Ag on the Ni site in cubic Ni4CuIn [F-43m] (1 out of 16) was studied in DFT-r2SCAN (remark: not the ground state; doubtful), where its length of lattice vector a equals 6.729 Å, its ⟨d⟩ from the doped site to its 6 NNs equals 2.483 Å and its ΔV/V (per-atom volumes) equals 2.968 %.

Within SevenNet-0 (machine-learned potential), the (100) surface of BaSr2RhO5 [Immm] (5.7 Å film) is found to have an E_surf of 0.89 J m-2.

The (10-10) facet of hexagonal SrPd2Al [P6_3/mmc] (slab thickness = 11.3 Å) was studied in GAM, where its electron work function equals 3.36 eV.

Au on the Co site in tetragonal TaCoCuAl [P4mm] (1 out of 8) was studied in WC (remark: doubtful: it includes the strain energy of another functional's geometry), where its substitution energy equals 1.06 eV.

In substituting for Ti (6-fold site) in Ti2Ni [Fd-3m] (1 in 16) was studied in DFT-r2SCAN, where its substitution energy equals 0.43 eV.

orthorhombic GaAl3Sb2As2 [Amm2] was studied in DFT-PBEsol, where its hole effective mass (harmonic mean over directions) equals 0.149 m0, its Hill-averaged shear modulus GH equals 33.99 GPa, its polycrystalline Young's modulus (Hill) equals 86.00 GPa, its highest zone-center phonon frequency of the computed cell equals 350.3 cm⁻¹, its isotropic Poisson ratio (VRH) equals 0.265 and its Vickers hardness (empirical model) equals 5.133 GPa.

trigonal ScInCrWO8 [P3m1] was studied in SevenNet-l3i5 (machine-learned potential), where its V/N equals 18.3 Å³ per atom.

Within DFT-r2SCAN, neutral H in an interstitial position in orthorhombic CaPtPb2O6 [Cmmm] (30-atom host supercell, chemical potentials taken from the elemental phases) is found to have a defect formation enthalpy ΔHf of -0.43 eV.

Within PET-OMat-S (machine-learned potential), Pb6Te3Se2S [Pmm2] is found to have a heat of formation of -0.47 eV/atom.

Within DFT-HSE06, a neutral vanadium vacancy defect (site 1 of 4) in orthorhombic V6WGe [Amm2] (32-atom host supercell, chemical potentials taken from the elemental phases) (remark: doubtful: it includes the strain energy of another functional's geometry) is found to have a defect formation enthalpy ΔHf of 2.96 eV.

Within DFT-r2SCAN, InGa4P2N2Sb [Cm] is found to have an enthalpy of mixing ΔH_mix from the Cm end members InGa4P4Sb and InGa4N4Sb of 48.62 meV/atom.

Within DFT-r2SCAN, tetragonal Ca4Ni3Bi8 [P-4m2] is found to have a mean density of states in a window of roughly ±0.4 eV centred on EF of 0.633 states/eV per atom.